Calculated properties

[GGA-PBEsol] amorphous SiO₂ surface carrying 4.1 × 10¹⁴ OH/cm², band of the torsion of OH bonded to Si (the higher in wavenumber of 2 such; one mode per cell) at the reacting site after the step O-H* + HfCl4 → O-HfCl3* + HCl, cell covering 1.5 square nanometres (remark: not checked against measurements; one small patch, and a learned potential made the glass; the product may have lower forms; less sure, as it couples to atoms that were held): infrared intensity (per cell, field normal to the surface) = 5.1 km/mol